Relaxed structures from a DFT study of the Si vacancy on Si-terminated C40 NbSi2(10-11)

They can include metastable forms and reference structures, such as a clean host or a free molecule. Learned potentials proposed many of the starting structures, and made any amorphous part.

A slab (Nb56Si135), relaxed in r2SCAN with the first 88 atoms held:
191
Lattice="9.5885 15.564 0 -9.5885 15.564 0 0 0 24" pbc="T T F"
Nb 1.199 2.395 6.5
Si -1.14 7.565 6.529
Si 3.654 7.565 6.529
Nb -5.993 10.177 6.5
Nb -1.198 10.177 6.5
Nb 3.596 10.177 6.5
Si -8.331 15.347 6.529
Si -3.537 15.347 6.529
Si 1.257 15.347 6.529
Si 6.051 15.347 6.529
Nb -3.596 17.959 6.5
Nb 1.199 17.959 6.5
Nb 5.993 17.959 6.5
Si -1.14 23.129 6.529
Si 3.654 23.129 6.529
Nb -1.198 25.741 6.5
Si 0 4.656 7.028
Si -7.191 12.438 7.028
Si -2.397 12.438 7.028
Si 2.397 12.438 7.028
Si 7.191 12.438 7.028
Si -4.794 20.22 7.028
Si 0 20.22 7.028
Si 4.794 20.22 7.028
Si -3.654 6.863 7.642
Si 1.14 6.863 7.642
Si -6.051 14.645 7.642
Si -1.257 14.645 7.642
Si 3.537 14.645 7.642
Si 8.331 14.645 7.642
Si -3.654 22.427 7.642
Si 1.14 22.427 7.642
Si -3.654 9.421 7.699
Si 1.14 9.421 7.699
Si -6.052 17.203 7.699
Si -1.257 17.203 7.699
Si 3.537 17.203 7.699
Si 8.331 17.203 7.699
Si -3.654 24.985 7.699
Si 1.14 24.985 7.699
Si -4.794 11.627 8.313
Si 0 11.627 8.313
Si 4.794 11.627 8.313
Si -7.191 19.409 8.313
Si -2.397 19.409 8.313
Si 2.397 19.409 8.313
Si 7.191 19.409 8.313
Si 0 27.191 8.313
Nb -1.198 6.106 8.841
Nb 3.596 6.106 8.841
Si -1.14 8.718 8.812
Si 3.654 8.718 8.812
Nb -8.39 13.888 8.841
Nb -3.596 13.888 8.841
Nb 1.199 13.888 8.841
Nb 5.993 13.888 8.841
Si -8.331 16.5 8.812
Si -3.537 16.5 8.812
Si 1.257 16.5 8.812
Si 6.052 16.5 8.812
Nb -1.198 21.67 8.841
Nb 3.596 21.67 8.841
Si -1.14 24.282 8.812
Si 3.654 24.282 8.812
Nb 0 3.143 9.426
Nb -2.397 10.925 9.426
Nb 2.397 10.925 9.426
Nb -4.794 18.707 9.426
Nb 0 18.707 9.426
Nb 4.794 18.707 9.426
Nb -2.397 26.489 9.426
Nb 2.397 26.489 9.426
Si 1.257 5.35 10.04
Nb -3.596 7.962 10.012
Nb 1.199 7.962 10.012
Si -5.934 13.132 10.04
Si -1.14 13.132 10.04
Si 3.654 13.132 10.04
Nb -5.993 15.744 10.012
Nb -1.198 15.744 10.012
Nb 3.596 15.744 10.012
Nb 8.39 15.744 10.012
Si -3.537 20.914 10.04
Si 1.257 20.914 10.04
Si 6.052 20.914 10.04
Nb -3.596 23.526 10.012
Nb 1.199 23.526 10.012
Si -1.14 28.696 10.04
Si -4.797 10.23 10.51
Si -0.004 10.226 10.508
Si 4.798 10.232 10.513
Si -7.195 18.022 10.512
Si -2.394 18.014 10.502
Si 2.393 18.009 10.503
Si 7.193 18.006 10.529
Si -0.022 25.817 10.545
Si -1.242 20.218 11.148
Si 3.536 20.224 11.141
Si -1.257 4.625 11.178
Si -1.272 7.168 11.245
Si 3.543 7.188 11.248
Si -3.641 12.426 11.156
Si 1.157 12.433 11.158
Si 5.939 12.439 11.165
Si -8.444 14.988 11.212
Si -3.644 14.962 11.234
Si 1.124 14.963 11.229
Si 5.927 14.986 11.247
Si -6.043 20.216 11.162
Si -1.283 22.75 11.224
Si 3.538 22.756 11.236
Si 1.17 28.002 11.163
Si -4.789 17.186 11.829
Si -0.032 17.188 11.849
Si -0.045 1.655 11.863
Si -2.425 9.401 11.854
Si 2.378 9.401 11.853
Si 4.781 17.181 11.852
Si -2.407 25.021 11.864
Si 2.377 24.969 11.859
Si 8.458 14.304 12.203
Nb -5.971 11.646 12.327
Nb -1.167 11.641 12.324
Nb 3.625 11.639 12.32
Nb -3.554 19.431 12.309
Nb 1.22 19.426 12.315
Nb 5.955 19.449 12.264
Nb 1.225 3.857 12.353
Si -3.574 6.492 12.435
Si 1.228 6.497 12.401
Si -5.945 14.265 12.403
Si -1.172 14.282 12.422
Si 3.622 14.28 12.413
Si 1.244 22.045 12.397
Si -3.574 22.07 12.41
Nb -1.157 27.276 12.455
Nb -0.025 8.757 12.943
Nb -7.185 16.519 12.895
Nb 2.35 16.532 12.929
Nb 0 24.268 12.909
Nb -4.824 8.761 12.968
Nb 4.783 8.784 12.985
Nb -2.423 16.556 12.957
Nb 7.16 16.524 13.053
Si -3.546 10.973 13.442
Si 1.256 10.972 13.422
Si -5.925 18.737 13.415
Si 3.644 18.741 13.401
Si -1.151 18.774 13.431
Si -1.281 3.196 13.511
Nb -1.181 5.716 13.523
Si 6.051 11.034 13.52
Nb -3.574 13.518 13.506
Nb 1.216 13.534 13.508
Nb -8.347 13.583 13.488
Nb 5.985 13.579 13.492
Nb -5.97 21.299 13.521
Nb -1.177 21.319 13.488
Nb 3.62 21.3 13.499
Si 1.229 26.554 13.457
Si -4.781 15.768 14.027
Si -2.39 23.577 14.047
Si 0.124 0.48 14.097
Si -2.404 8.002 14.056
Si 2.379 7.992 14.068
Si -0.013 15.799 14.055
Si 4.715 15.791 14.071
Si 2.386 23.528 14.069
Si 8.37 14.023 14.529
Si 1.23 20.768 14.634
Si 1.226 5.226 14.651
Si -5.95 12.974 14.66
Si -1.154 12.975 14.652
Si 3.63 12.965 14.662
Si 1.173 18.196 14.739
Si 5.84 18.281 14.684
Si 6.055 20.704 14.678
Si -3.542 20.758 14.652
Si -1.174 25.77 14.705
Si 1.412 2.59 14.832
Si -1.238 10.413 14.758
Si -6.024 10.451 14.792
Si 3.494 10.456 14.774
Si -3.638 18.238 14.753
Si -3.591 9.599 15.44
Si 1.158 9.595 15.416
Si -5.913 17.345 15.424
Si -1.2 17.409 15.428
Si 3.514 17.388 15.411
Si 1.154 25.128 15.383
Si -3.612 25.15 15.451

A slab (Nb56Si135), relaxed in r2SCAN with the first 88 atoms held:
191
Lattice="9.5885 15.564 0 -9.5885 15.564 0 0 0 24" pbc="T T F"
Nb 1.199 2.395 6.5
Si -1.14 7.565 6.529
Si 3.654 7.565 6.529
Nb -5.993 10.177 6.5
Nb -1.198 10.177 6.5
Nb 3.596 10.177 6.5
Si -8.331 15.347 6.529
Si -3.537 15.347 6.529
Si 1.257 15.347 6.529
Si 6.051 15.347 6.529
Nb -3.596 17.959 6.5
Nb 1.199 17.959 6.5
Nb 5.993 17.959 6.5
Si -1.14 23.129 6.529
Si 3.654 23.129 6.529
Nb -1.198 25.741 6.5
Si 0 4.656 7.028
Si -7.191 12.438 7.028
Si -2.397 12.438 7.028
Si 2.397 12.438 7.028
Si 7.191 12.438 7.028
Si -4.794 20.22 7.028
Si 0 20.22 7.028
Si 4.794 20.22 7.028
Si -3.654 6.863 7.642
Si 1.14 6.863 7.642
Si -6.051 14.645 7.642
Si -1.257 14.645 7.642
Si 3.537 14.645 7.642
Si 8.331 14.645 7.642
Si -3.654 22.427 7.642
Si 1.14 22.427 7.642
Si -3.654 9.421 7.699
Si 1.14 9.421 7.699
Si -6.052 17.203 7.699
Si -1.257 17.203 7.699
Si 3.537 17.203 7.699
Si 8.331 17.203 7.699
Si -3.654 24.985 7.699
Si 1.14 24.985 7.699
Si -4.794 11.627 8.313
Si 0 11.627 8.313
Si 4.794 11.627 8.313
Si -7.191 19.409 8.313
Si -2.397 19.409 8.313
Si 2.397 19.409 8.313
Si 7.191 19.409 8.313
Si 0 27.191 8.313
Nb -1.198 6.106 8.841
Nb 3.596 6.106 8.841
Si -1.14 8.718 8.812
Si 3.654 8.718 8.812
Nb -8.39 13.888 8.841
Nb -3.596 13.888 8.841
Nb 1.199 13.888 8.841
Nb 5.993 13.888 8.841
Si -8.331 16.5 8.812
Si -3.537 16.5 8.812
Si 1.257 16.5 8.812
Si 6.052 16.5 8.812
Nb -1.198 21.67 8.841
Nb 3.596 21.67 8.841
Si -1.14 24.282 8.812
Si 3.654 24.282 8.812
Nb 0 3.143 9.426
Nb -2.397 10.925 9.426
Nb 2.397 10.925 9.426
Nb -4.794 18.707 9.426
Nb 0 18.707 9.426
Nb 4.794 18.707 9.426
Nb -2.397 26.489 9.426
Nb 2.397 26.489 9.426
Si 1.257 5.35 10.04
Nb -3.596 7.962 10.012
Nb 1.199 7.962 10.012
Si -5.934 13.132 10.04
Si -1.14 13.132 10.04
Si 3.654 13.132 10.04
Nb -5.993 15.744 10.012
Nb -1.198 15.744 10.012
Nb 3.596 15.744 10.012
Nb 8.39 15.744 10.012
Si -3.537 20.914 10.04
Si 1.257 20.914 10.04
Si 6.052 20.914 10.04
Nb -3.596 23.526 10.012
Nb 1.199 23.526 10.012
Si -1.14 28.696 10.04
Si -4.787 10.236 10.499
Si 0.003 10.233 10.504
Si 4.785 10.231 10.509
Si -7.193 18.008 10.509
Si -2.399 18.016 10.51
Si 2.394 18.014 10.509
Si 7.187 18.009 10.506
Si -0.004 25.793 10.545
Si 5.932 12.432 11.148
Si -1.243 4.646 11.152
Si -1.251 7.181 11.234
Si 3.518 7.179 11.225
Si -3.627 12.442 11.156
Si 1.153 12.438 11.156
Si -8.451 14.961 11.247
Si -3.664 14.968 11.24
Si 1.129 14.975 11.236
Si 5.918 14.973 11.229
Si -6.038 20.214 11.154
Si -1.242 20.231 11.16
Si 3.551 20.211 11.16
Si 3.531 22.733 11.227
Si 1.136 27.988 11.167
Si -1.248 22.775 11.26
Si -0.027 1.623 11.846
Si -2.391 9.404 11.827
Si 2.361 9.415 11.849
Si 2.411 24.949 11.816
Si -4.826 17.191 11.856
Si -0.031 17.195 11.853
Si 4.762 17.192 11.855
Si -2.418 24.988 11.896
Nb 1.229 3.857 12.319
Nb -5.937 11.638 12.329
Nb 3.621 11.645 12.339
Nb -1.165 11.656 12.306
Si 8.417 14.306 12.343
Nb -3.568 19.433 12.327
Nb 1.226 19.433 12.321
Nb 6.023 19.421 12.321
Nb -1.218 27.267 12.306
Si -3.547 6.477 12.402
Si 1.22 6.494 12.412
Si -5.982 14.277 12.419
Si -1.179 14.289 12.42
Si 3.613 14.297 12.398
Si -3.554 22.072 12.414
Si 1.234 22.085 12.45
Nb -4.774 8.732 12.898
Nb 4.738 8.738 12.929
Nb -0.023 8.773 12.956
Nb -7.225 16.543 12.96
Nb -2.431 16.547 12.957
Nb 7.157 16.538 12.951
Nb 2.363 16.557 12.962
Nb -0.021 24.349 13.007
Si -1.148 3.19 13.427
Si -3.526 10.955 13.413
Si 1.241 11.004 13.444
Si 6.029 10.967 13.448
Si -5.947 18.761 13.438
Si -1.149 18.773 13.428
Si 3.64 18.779 13.437
Si 1.383 26.508 13.391
Nb -1.168 5.736 13.504
Nb -3.587 13.522 13.513
Nb 1.203 13.545 13.498
Nb 6.001 13.535 13.488
Nb -5.98 21.314 13.499
Nb -1.175 21.324 13.523
Nb 3.624 21.333 13.5
Nb 1.194 29.043 13.539
Si -2.385 7.984 14.027
Si 2.371 8.01 14.037
Si 2.475 23.706 14.018
Si -0.032 0.197 14.073
Si -4.815 15.791 14.064
Si -0.021 15.798 14.064
Si 4.771 15.794 14.062
Si -2.484 23.566 14.097
Si 3.612 13.038 14.614
Si -1.222 28.806 14.629
Si 1.244 5.187 14.658
Si 3.524 10.322 14.722
Si -1.26 10.462 14.746
Si -5.974 12.974 14.658
Si -1.16 12.972 14.657
Si -3.558 20.773 14.654
Si 1.261 20.771 14.665
Si 6.042 20.76 14.651
Si 1.153 2.653 14.774
Si -5.828 10.341 14.77
Si -3.642 18.219 14.772
Si 1.142 18.231 14.767
Si 5.947 18.213 14.77
Si -0.394 26.602 14.833
Si -3.539 9.564 15.421
Si 1.182 9.607 15.414
Si 5.781 9.601 15.372
Si -6.012 17.394 15.436
Si -1.225 17.402 15.419
Si 3.576 17.402 15.423
Si 8.362 17.388 15.415

A slab (Nb56Si135), relaxed in r2SCAN with the first 88 atoms held:
191
Lattice="9.5885 15.564 0 -9.5885 15.564 0 0 0 24" pbc="T T F"
Nb 1.199 2.395 6.5
Si -1.14 7.565 6.529
Si 3.654 7.565 6.529
Nb -5.993 10.177 6.5
Nb -1.198 10.177 6.5
Nb 3.596 10.177 6.5
Si -8.331 15.347 6.529
Si -3.537 15.347 6.529
Si 1.257 15.347 6.529
Si 6.051 15.347 6.529
Nb -3.596 17.959 6.5
Nb 1.199 17.959 6.5
Nb 5.993 17.959 6.5
Si -1.14 23.129 6.529
Si 3.654 23.129 6.529
Nb -1.198 25.741 6.5
Si 0 4.656 7.028
Si -7.191 12.438 7.028
Si -2.397 12.438 7.028
Si 2.397 12.438 7.028
Si 7.191 12.438 7.028
Si -4.794 20.22 7.028
Si 0 20.22 7.028
Si 4.794 20.22 7.028
Si -3.654 6.863 7.642
Si 1.14 6.863 7.642
Si -6.051 14.645 7.642
Si -1.257 14.645 7.642
Si 3.537 14.645 7.642
Si 8.331 14.645 7.642
Si -3.654 22.427 7.642
Si 1.14 22.427 7.642
Si -3.654 9.421 7.699
Si 1.14 9.421 7.699
Si -6.052 17.203 7.699
Si -1.257 17.203 7.699
Si 3.537 17.203 7.699
Si 8.331 17.203 7.699
Si -3.654 24.985 7.699
Si 1.14 24.985 7.699
Si -4.794 11.627 8.313
Si 0 11.627 8.313
Si 4.794 11.627 8.313
Si -7.191 19.409 8.313
Si -2.397 19.409 8.313
Si 2.397 19.409 8.313
Si 7.191 19.409 8.313
Si 0 27.191 8.313
Nb -1.198 6.106 8.841
Nb 3.596 6.106 8.841
Si -1.14 8.718 8.812
Si 3.654 8.718 8.812
Nb -8.39 13.888 8.841
Nb -3.596 13.888 8.841
Nb 1.199 13.888 8.841
Nb 5.993 13.888 8.841
Si -8.331 16.5 8.812
Si -3.537 16.5 8.812
Si 1.257 16.5 8.812
Si 6.052 16.5 8.812
Nb -1.198 21.67 8.841
Nb 3.596 21.67 8.841
Si -1.14 24.282 8.812
Si 3.654 24.282 8.812
Nb 0 3.143 9.426
Nb -2.397 10.925 9.426
Nb 2.397 10.925 9.426
Nb -4.794 18.707 9.426
Nb 0 18.707 9.426
Nb 4.794 18.707 9.426
Nb -2.397 26.489 9.426
Nb 2.397 26.489 9.426
Si 1.257 5.35 10.04
Nb -3.596 7.962 10.012
Nb 1.199 7.962 10.012
Si -5.934 13.132 10.04
Si -1.14 13.132 10.04
Si 3.654 13.132 10.04
Nb -5.993 15.744 10.012
Nb -1.198 15.744 10.012
Nb 3.596 15.744 10.012
Nb 8.39 15.744 10.012
Si -3.537 20.914 10.04
Si 1.257 20.914 10.04
Si 6.052 20.914 10.04
Nb -3.596 23.526 10.012
Nb 1.199 23.526 10.012
Si -1.14 28.696 10.04
Si 0.002 10.232 10.505
Si 4.795 10.228 10.506
Si -4.809 10.252 10.538
Si -7.195 18.011 10.51
Si -2.392 18.014 10.51
Si 2.373 18.031 10.541
Si 7.19 18.008 10.507
Si -0.01 25.799 10.553
Si 1.154 12.435 11.148
Si 5.93 12.44 11.132
Si -1.242 4.644 11.154
Si -1.247 7.182 11.232
Si 3.531 7.187 11.235
Si -3.633 12.438 11.163
Si -8.478 14.979 11.229
Si -3.631 14.985 11.232
Si 1.117 14.967 11.222
Si 5.934 14.98 11.226
Si -6.035 20.217 11.158
Si -1.251 20.218 11.16
Si 3.567 20.207 11.156
Si 3.548 22.746 11.202
Si -1.27 22.77 11.244
Si 1.133 27.987 11.173
Si -2.392 9.406 11.834
Si 2.37 9.4 11.847
Si -4.813 17.194 11.842
Si 2.418 24.973 11.828
Si -0.028 1.632 11.853
Si -0.008 17.235 11.861
Si 4.771 17.185 11.853
Si -2.409 24.982 11.863
Si 1.27 22.075 12.198
Nb 1.236 3.862 12.33
Nb -1.163 11.649 12.317
Nb 3.614 11.648 12.303
Si -5.931 14.317 12.282
Nb -3.563 19.419 12.319
Nb 6.016 19.422 12.322
Si -3.53 6.467 12.396
Si 1.227 6.503 12.416
Nb -5.97 11.672 12.442
Si -1.165 14.287 12.408
Si 3.645 14.265 12.399
Si 8.403 14.284 12.445
Si -3.582 22.056 12.393
Nb -1.219 27.25 12.352
Nb 1.245 19.489 12.457
Nb -4.771 8.7 12.871
Nb -7.213 16.541 12.948
Nb 2.392 16.486 12.903
Nb -0.027 8.769 12.954
Nb 4.763 8.772 12.953
Nb -2.409 16.56 12.976
Nb 7.159 16.559 12.961
Nb -0.011 24.269 13.026
Si -3.545 10.957 13.44
Si 1.248 10.977 13.42
Si 6.022 10.999 13.446
Nb 5.964 13.541 13.427
Si -5.927 18.759 13.429
Si -1.148 3.198 13.456
Nb -1.169 5.736 13.504
Nb -3.561 13.536 13.505
Nb 1.223 13.532 13.493
Si -1.14 18.802 13.518
Si 3.629 18.757 13.453
Nb -5.974 21.317 13.51
Nb -1.205 21.345 13.479
Nb 3.654 21.344 13.476
Si 1.254 26.492 13.482
Nb 1.235 29.097 13.515
Si -0.009 0.258 14.037
Si -2.384 7.971 14.038
Si 0.007 15.791 14.048
Si 2.384 8.008 14.059
Si -4.791 15.826 14.077
Si 4.778 15.754 14.074
Si -2.477 23.51 14.071
Si 2.524 23.738 14.051
Si 1.188 21.714 14.526
Si 1.245 5.209 14.645
Si -5.965 13.502 14.555
Si -1.48 25.845 14.621
Si 3.512 10.453 14.75
Si -1.146 12.975 14.656
Si 3.626 12.957 14.65
Si 1.218 17.982 14.701
Si -3.567 20.75 14.658
Si 6.044 20.745 14.658
Si 1.152 2.622 14.755
Si -5.828 10.203 14.779
Si -1.218 10.451 14.769
Si -3.675 18.248 14.782
Si 5.956 18.228 14.791
Si -0.222 27.719 14.993
Si -3.54 9.546 15.408
Si 1.184 9.604 15.425
Si 3.55 17.344 15.39
Si -6.03 17.415 15.436
Si -1.205 17.363 15.46
Si 8.396 17.393 15.458
Si -3.709 25.102 15.452

A slab (Nb56Si135), relaxed in r2SCAN with the first 88 atoms held:
191
Lattice="9.5885 15.564 0 -9.5885 15.564 0 0 0 24" pbc="T T F"
Nb 1.199 2.395 6.5
Si -1.14 7.565 6.529
Si 3.654 7.565 6.529
Nb -5.993 10.177 6.5
Nb -1.198 10.177 6.5
Nb 3.596 10.177 6.5
Si -8.331 15.347 6.529
Si -3.537 15.347 6.529
Si 1.257 15.347 6.529
Si 6.051 15.347 6.529
Nb -3.596 17.959 6.5
Nb 1.199 17.959 6.5
Nb 5.993 17.959 6.5
Si -1.14 23.129 6.529
Si 3.654 23.129 6.529
Nb -1.198 25.741 6.5
Si 0 4.656 7.028
Si -7.191 12.438 7.028
Si -2.397 12.438 7.028
Si 2.397 12.438 7.028
Si 7.191 12.438 7.028
Si -4.794 20.22 7.028
Si 0 20.22 7.028
Si 4.794 20.22 7.028
Si -3.654 6.863 7.642
Si 1.14 6.863 7.642
Si -6.051 14.645 7.642
Si -1.257 14.645 7.642
Si 3.537 14.645 7.642
Si 8.331 14.645 7.642
Si -3.654 22.427 7.642
Si 1.14 22.427 7.642
Si -3.654 9.421 7.699
Si 1.14 9.421 7.699
Si -6.052 17.203 7.699
Si -1.257 17.203 7.699
Si 3.537 17.203 7.699
Si 8.331 17.203 7.699
Si -3.654 24.985 7.699
Si 1.14 24.985 7.699
Si -4.794 11.627 8.313
Si 0 11.627 8.313
Si 4.794 11.627 8.313
Si -7.191 19.409 8.313
Si -2.397 19.409 8.313
Si 2.397 19.409 8.313
Si 7.191 19.409 8.313
Si 0 27.191 8.313
Nb -1.198 6.106 8.841
Nb 3.596 6.106 8.841
Si -1.14 8.718 8.812
Si 3.654 8.718 8.812
Nb -8.39 13.888 8.841
Nb -3.596 13.888 8.841
Nb 1.199 13.888 8.841
Nb 5.993 13.888 8.841
Si -8.331 16.5 8.812
Si -3.537 16.5 8.812
Si 1.257 16.5 8.812
Si 6.052 16.5 8.812
Nb -1.198 21.67 8.841
Nb 3.596 21.67 8.841
Si -1.14 24.282 8.812
Si 3.654 24.282 8.812
Nb 0 3.143 9.426
Nb -2.397 10.925 9.426
Nb 2.397 10.925 9.426
Nb -4.794 18.707 9.426
Nb 0 18.707 9.426
Nb 4.794 18.707 9.426
Nb -2.397 26.489 9.426
Nb 2.397 26.489 9.426
Si 1.257 5.35 10.04
Nb -3.596 7.962 10.012
Nb 1.199 7.962 10.012
Si -5.934 13.132 10.04
Si -1.14 13.132 10.04
Si 3.654 13.132 10.04
Nb -5.993 15.744 10.012
Nb -1.198 15.744 10.012
Nb 3.596 15.744 10.012
Nb 8.39 15.744 10.012
Si -3.537 20.914 10.04
Si 1.257 20.914 10.04
Si 6.052 20.914 10.04
Nb -3.596 23.526 10.012
Nb 1.199 23.526 10.012
Si -1.14 28.696 10.04
Si 0.002 10.235 10.506
Si 4.788 10.23 10.506
Si -4.818 10.254 10.545
Si -7.195 18.008 10.512
Si -2.398 18.015 10.509
Si 2.395 18.013 10.508
Si 7.191 18.009 10.503
Si 0.005 25.784 10.532
Si -1.241 4.647 11.15
Si 5.931 12.444 11.144
Si -1.246 7.184 11.235
Si 3.528 7.185 11.229
Si -3.64 12.431 11.168
Si 1.152 12.436 11.154
Si -8.471 14.962 11.242
Si -3.646 14.978 11.227
Si 1.137 14.971 11.235
Si 5.925 14.972 11.233
Si -6.038 20.217 11.155
Si -1.242 20.222 11.16
Si 3.553 20.214 11.152
Si 3.51 22.741 11.228
Si 1.133 27.976 11.173
Si -1.248 22.764 11.254
Si -2.391 9.407 11.836
Si 2.372 9.411 11.849
Si -4.825 17.2 11.847
Si -0.023 1.622 11.853
Si -0.025 17.191 11.851
Si 4.764 17.184 11.853
Si -2.415 24.962 11.85
Si 2.381 25.016 11.868
Nb 1.231 3.86 12.32
Nb -1.165 11.652 12.321
Nb 3.618 11.652 12.319
Si -5.946 14.316 12.263
Nb -3.565 19.43 12.325
Nb 1.23 19.428 12.322
Nb 6.023 19.417 12.315
Nb -1.236 27.233 12.258
Si -3.529 6.461 12.396
Si 1.231 6.502 12.419
Si -1.169 14.284 12.421
Si 3.62 14.29 12.412
Si 8.406 14.278 12.426
Si -3.555 22.067 12.414
Si 1.231 22.068 12.43
Nb -5.97 11.682 12.458
Nb -4.754 8.698 12.862
Nb 4.759 8.75 12.937
Nb -2.43 16.541 12.95
Nb -0.017 8.776 12.954
Nb -7.218 16.54 12.978
Nb 2.365 16.547 12.963
Nb 7.159 16.541 12.952
Nb -0.028 24.348 13.005
Si -1.148 3.188 13.427
Si 1.25 10.994 13.441
Si 6.043 10.969 13.4
Si -5.941 18.771 13.441
Si -1.145 18.763 13.431
Si 3.64 18.765 13.425
Nb -1.157 5.731 13.501
Si -3.549 10.956 13.452
Nb -3.569 13.542 13.509
Nb 1.211 13.537 13.502
Nb 6.005 13.532 13.5
Nb -5.97 21.32 13.502
Nb -1.172 21.316 13.516
Nb 3.641 21.317 13.493
Si 1.135 26.566 13.512
Nb 1.202 29.1 13.498
Si -2.368 7.965 14.027
Si 2.498 23.652 14.001
Si -0.037 0.22 14.067
Si 2.392 8.023 14.053
Si -0.02 15.795 14.06
Si 4.776 15.787 14.063
Si -4.785 15.85 14.077
Si -2.418 23.57 14.073
Si -5.992 13.582 14.545
Si 3.625 12.994 14.639
Si -3.556 20.784 14.649
Si 1.255 5.191 14.657
Si 3.58 10.413 14.74
Si -1.153 12.968 14.662
Si 1.268 20.782 14.662
Si 6.054 20.752 14.651
Si -1.331 26.076 14.681
Si -1.15 28.494 14.664
Si 1.137 2.647 14.767
Si -5.827 10.121 14.781
Si -1.23 10.442 14.767
Si -3.612 18.239 14.779
Si 1.149 18.233 14.769
Si 5.949 18.221 14.772
Si -3.542 9.512 15.398
Si 1.207 9.622 15.435
Si -1.213 17.395 15.431
Si 3.576 17.399 15.418
Si 8.362 17.389 15.421
Si -3.658 25.171 15.401
Si -6.007 17.444 15.451
